Computed values

SrRhPtSn2 (space group P4/nmm) by r2SCAN → L* 82, color coordinate a* 3, CIE 1976 b* coordinate 10, CIELAB chroma C* 11
orthorhombic W4BeB3 (space group Pmm2, orthorhombic) by r2SCAN → resistivity × MFP, worst axis 11.8 ×10⁻¹⁶ Ω m²
tetragonal ordered LiTiPtGa0.5Al0.5 (space group P-4m2, tetragonal) by HSE06 → computed bandgap energy 1.7 eV
MnCoRh2 (space group P4/mmm) by r2SCAN → m(Mn) 3.89 μB, m(Co) 2.41 μB, m(Rh) 0.98 μB